Simulation summary

PBEsol run on rhombohedral Ti3Nb2Al2C3 in R3m, Zr-for-Nb substitution (ZrNb) (site 2 of 2), x_Zr = 25% finished: DOS within ~0.4 eV of E_F = 0.358 states/eV per atom
PET-MAD-S 1.6 (machine-learned potential) run on Sr4PSbI2 in P2/m finished: atomic volume = 37.3 Å3/atom
PBEsol run on (110) tetragonal Ir4Zn5 surface in I4/mmm, 5.6 Å slab finished: surface energy σ = 2.58 J/m²
GW (G0W0@r²SCAN) run on monoclinic AgHgS in C2/m finished: calculated band-gap energy = 1.61 eV
rVV10 run on rhombohedral ZrS2 in R-3m, 2D sheet, 3 layers thick finished: electron effective mass m* = 0.49 m0
PBEsol run on (100) tetragonal ZrCoCu2 surface in I4/mmm, 5.4 Å slab finished: work function Φ = 4.30 eV
HSE06 run on Zr2InSn in P4/mmm, Tl substituting for In, 1 in 8 finished: DOS within ~0.4 eV of E_F = 0.420 states/eV per atom
HSEsol run on (100) orthorhombic YGe surface in Pnma, 15.8 Å slab finished: work function Φ = 2.33 eV
r2SCAN run on monoclinic Cu2ZnGa2Se3S2 in Cm finished: crystallographic density D_x = 5.085 g/cm3, mean nearest-neighbor separation = 2.323 angstrom, lattice constant a = 20.04 angstrom, b-axis length = 3.887 angstrom, unit cell dimension c = 5.517 angstrom, cell angle beta (conventional cell) = 105.9 deg
r²SCAN+D3(BJ) run on monoclinic Mo3VS6Se2 in Cm, neutral vanadium-on-Mo antisite (next to 6 S), calculated in a cell of 24 atoms finished: DOS within ~0.4 eV of E_F = 0.269 states/eV per atom, spin polarisation of the electronic states near the Fermi level = -27.02 %, net spin magnetic moment per cell = 2.22 μB, largest atomic spin magnetic moment = 0.737 μB
HSE06 run on (100) orthorhombic In2GaAs3 surface in Cmc2_1, 4.1 Å slab finished: surface energy σ = 0.41 J/m²
PET-OMat-S+D3(BJ) (machine-learned potential) run on 2H-MoS2 in P6_3/mmc, Pd-for-Mo substitution (PdMo), 1 out of 18 finished: energy of substitution = 4.38 eV
HSE12s run on (10-10) hexagonal Ba5Ca surface in P-62m, 19.1 Å slab (remark: doubtful: it includes the strain energy of another functional's geometry) finished: surface energy σ = 0.33 J/m²
PBEsol run on (11-20) trigonal MgYNi2Si2 surface in P-3m1, 8.1 Å slab finished: surface energy σ = 1.63 J/m²
PBEsol run on Ta2W in I4/mmm, (001) surface, 4.9 Å film finished: work function Φ = 3.73 eV
r²SCAN-L run on rhombohedral Ba3SbO6 in R-3 finished: DOS within ~0.4 eV of E_F = 0.827 states/eV per atom